Calculated properties

Crystal & Space group & expt. & Functional & Remark & Result \\
\hline
BaAg2SnF8 & P2/m & - & DFT (r2SCAN) & - & electronic permittivity 2.50; ionic permittivity 5.93; refractive index 1.58; birefringence 0.021; reflectance below the gap 0.051; electronic polarisability 15.3 Å³ per formula unit \\
Ca2LaVN4 & Pmn21 & - & hybrid DFT (HSE06) & - & electronic permittivity 5.40; refractive index 2.32; birefringence 0.153; reflectance below the gap 0.159; electronic polarisability 18.8 Å³ per formula unit \\
Li6CuB4O10 & P-1 & - & r²SCAN and HSE06 & - & electronic permittivity 2.58; ionic permittivity 3.86; refractive index 1.61; birefringence 0.156; reflectance below the gap 0.054; electronic polarisability 16.4 Å³ per formula unit \\
SrGa$_2$O$_4$ & Ama2 & - & DFT (r2SCAN) & has imaginary modes & electronic permittivity 3.15; refractive index 1.77; birefringence 0.032; reflectance below the gap 0.078; electronic polarisability 10.2 Å³ per formula unit; highest polar longitudinal frequency 793 cm-1 \\
Ga$_2$TeSe$_2$ & Cc & - & hybrid DFT (HSE06) & - & electronic permittivity 7.07; refractive index 2.66; birefringence 0.098; reflectance below the gap 0.206; electronic polarisability 21.9 Å³ per formula unit \\
antimonselite (Sb$_2$Se$_3$) & - & electronic permittivity = 15.1 (Sb2S3 type, single crystal, along c, 90 K, infrared reflectivity), refractive index = 4.05 (at 1550 nm, crystalline state, ellipsometry) & r²SCAN and r²SCAN+rVV10 & - & electronic permittivity 10.1; ionic permittivity 6.25; refractive index 3.18; birefringence 0.502; reflectance below the gap 0.272; electronic polarisability 26.8 Å³ per formula unit \\
B4TeO8 & C2/c & - & DFT (r2SCAN) & - & electronic permittivity 3.73; ionic permittivity 13.6; refractive index 1.93; birefringence 0.161; reflectance below the gap 0.101; electronic polarisability 12.8 Å³ per formula unit \\
Ba$_2$Mg$_7$F$_{18}$ & P$\bar{1}$ & - & hybrid DFT (HSE06) & - & electronic permittivity 2.07; refractive index 1.44; birefringence 0.008; reflectance below the gap 0.032; electronic polarisability 20.6 Å³ per formula unit \\
BaZr$_2$O$_5$ & C2/m & - & hybrid DFT (HSE06) & - & electronic permittivity 3.88; refractive index 1.97; birefringence 0.030; reflectance below the gap 0.107; electronic polarisability 14.3 Å³ per formula unit \\
Ga2Si2O7 & C2/m & - & hybrid DFT (HSE06) & - & electronic permittivity 3.12; refractive index 1.77; birefringence 0.061; reflectance below the gap 0.077; electronic polarisability 11.3 Å³ per formula unit \\
Mn$_3$OF$_5$ & C2/m & - & r²SCAN+U and HSE06 & - & electronic permittivity 2.97; ionic permittivity 5.50; refractive index 1.72; birefringence 0.283; reflectance below the gap 0.071; electronic polarisability 10.6 Å³ per formula unit \\
LiAg3Ru2O6 & C2/m & - & PBEsol+U & - & electronic permittivity 10.1; ionic permittivity 3.75; refractive index 3.18; birefringence 0.095; reflectance below the gap 0.272; electronic polarisability 26.2 Å³ per formula unit \\
Lu3Al5O12 & Ia-3d & refractive index = 1.842 (garnet, single crystal, at 633 nm) & hybrid DFT (HSE06) & - & electronic permittivity 3.32; refractive index 1.82; birefringence 0.000; reflectance below the gap 0.085; electronic polarisability 21.9 Å³ per formula unit \\
BaNd$_2$BeO$_5$ & P2$_1$/c & - & DFT (r2SCAN) & - & electronic permittivity 4.32; ionic permittivity 14.3; refractive index 2.08; birefringence 0.032; reflectance below the gap 0.123; electronic polarisability 15.2 Å³ per formula unit \\
double perovskite LiSm$_2$OsO$_6$ & - & - & r²SCAN and HSE06 & - & electronic permittivity 4.62; ionic permittivity 13.6; refractive index 2.15; birefringence 0.072; reflectance below the gap 0.133; electronic polarisability 15.5 Å³ per formula unit \\
gamma-LiBO$_2$ & - & - & hybrid DFT (HSE06) & - & electronic permittivity 2.78; refractive index 1.67; birefringence 0.016; reflectance below the gap 0.063; electronic polarisability 2.53 Å³ per formula unit \\
CaHfF6 & Fm-3m & - & hybrid DFT (HSE06) & - & electronic permittivity 1.82; refractive index 1.35; birefringence 0.000; reflectance below the gap 0.022; electronic polarisability 7.89 Å³ per formula unit \\
AgMg$_2$AlSe$_4$ & I$\bar{4}$2m & - & r²SCAN and r²SCAN+rVV10 & - & electronic permittivity 5.06; ionic permittivity 2.27; refractive index 2.25; birefringence 0.057; reflectance below the gap 0.148; electronic polarisability 27.6 Å³ per formula unit \\
ZnPt$_3$O$_6$ & Cmmm & - & hybrid DFT (HSE06) & - & electronic permittivity 8.06; refractive index 2.84; birefringence 0.421; reflectance below the gap 0.230; electronic polarisability 18.8 Å³ per formula unit \\
CaVSiO5 & C2/c & - & r²SCAN+U and HSE06 & has imaginary modes & electronic permittivity 4.14; refractive index 2.03; birefringence 0.331; reflectance below the gap 0.116; electronic polarisability 11.0 Å³ per formula unit; highest polar longitudinal frequency 1024 cm-1 \\
rock-salt CaS & Fm$\bar{3}$m & - & DFT (r2SCAN) & - & electronic permittivity 4.59; ionic permittivity 6.21; refractive index 2.14; birefringence 0.000; reflectance below the gap 0.132; electronic polarisability 6.01 Å³ per formula unit \\
SnF$_4$ & I4$_1$/amd & - & DFT (r2SCAN) & - & electronic permittivity 2.50; ionic permittivity 5.43; refractive index 1.58; birefringence 0.072; reflectance below the gap 0.051; electronic polarisability 4.68 Å³ per formula unit \\
Sr6ScCr(BO3)6 & R-3 & - & hybrid DFT (HSE06) & - & electronic permittivity 3.08; refractive index 1.76; birefringence 0.037; reflectance below the gap 0.075; electronic polarisability 37.3 Å³ per formula unit \\
Ba$_3$TiMo$_2$O$_9$ & C2 & - & hybrid DFT (HSE06) & - & electronic permittivity 7.73; refractive index 2.78; birefringence 0.460; reflectance below the gap 0.222; electronic polarisability 33.1 Å³ per formula unit \\
Zn4V2O9 & P21 & - & hybrid DFT (HSE06) & - & electronic permittivity 3.90; refractive index 1.98; birefringence 0.040; reflectance below the gap 0.107; electronic polarisability 21.2 Å³ per formula unit \\
AgGaOS & P2$_1$/c & - & hybrid DFT (HSE06) & - & electronic permittivity 4.94; refractive index 2.22; birefringence 0.183; reflectance below the gap 0.144; electronic polarisability 9.94 Å³ per formula unit \\
Ca$_2$NbN$_3$ & C2/c & - & hybrid DFT (HSE06) & - & electronic permittivity 5.62; refractive index 2.37; birefringence 0.334; reflectance below the gap 0.165; electronic polarisability 13.3 Å³ per formula unit \\
C$_{16}$H$_6$O$_{10}$V$_2$ & I4$_1$22 & - & r²SCAN+U+rVV10 and HSE06 & has imaginary modes & electronic permittivity 2.47; refractive index 1.57; birefringence 0.362; reflectance below the gap 0.049; electronic polarisability 52.5 Å³ per formula unit; highest polar longitudinal frequency 3206 cm-1 \\
Li2In2SiS6 & Cc & - & DFT (r2SCAN) & - & electronic permittivity 4.68; ionic permittivity 4.23; refractive index 2.16; birefringence 0.152; reflectance below the gap 0.135; electronic polarisability 32.3 Å³ per formula unit \\
Fe$_3$OF$_5$ & C2/m & - & r²SCAN+U and HSE06 & - & electronic permittivity 2.91; ionic permittivity 5.28; refractive index 1.71; birefringence 0.107; reflectance below the gap 0.068; electronic polarisability 9.85 Å³ per formula unit \\
NbOBr$_3$ & P$\bar{4}$2$_1$m & - & r²SCAN and r²SCAN+rVV10 & - & electronic permittivity 4.63; ionic permittivity 3.13; refractive index 2.15; birefringence 0.018; reflectance below the gap 0.134; electronic polarisability 17.0 Å³ per formula unit \\
BaCu$_3$V$_2$O$_8$(OH)$_2$ & C2/m & BaCu3V2O8(OH)2 (vésigniéite): refractive index = 2.04 (at 589 nm, middle principal value) & hybrid DFT (HSE06) & - & electronic permittivity 3.88; refractive index 1.97; birefringence 0.060; reflectance below the gap 0.107; electronic polarisability 24.5 Å³ per formula unit \\